First-principles data

ordered PtSe0.75S0.25 [I-42m, no. 121] by PET-OMAD-S (machine-learned potential) (remark: doubtful: the cell and its end members may not have kept one structure) -> alloy formation enthalpy from the P42/mmc parent compounds PtS and PtSe 12.43 meV/atom